When PtZn (#123) (on the lattice of NiZn) is calculated with PET-OMAD-S (machine-learned potential), the bulk modulus is 503 GPa.
When gamma-indium(II) selenide (at 4.5 GPa) is calculated with PET-OMAD-S+D3(BJ) (machine-learned potential), the volume is 25 Å³ per atom.
We ran r²SCAN on ordered Hf0.5Ti0.5B (#31) and found that its density of states within about 0.2 eV of the Fermi level is 0.449 states/eV per atom.
When Y3In2N5 (#166) is calculated with PBE, the calculated band gap is 1.5 eV.